YF<sub>3</sub> (010), top Y atom (originally bonded to 8 F) carrying 2 OCH3 (the surface has 2 F fewer), in-plane supercell area: 1.66 nm2 by r²SCAN+rVV10 -> q<sub>Bader</sub>(Y) 2.38 e, sum of the Bader charges of the ligands -1.47 e, outward shift of the Y atom 0.02 angstrom, minimum bond length of the Y atom to the surface 2.27 angstrom, N<sub>b</sub>(Y–surface), remaining 6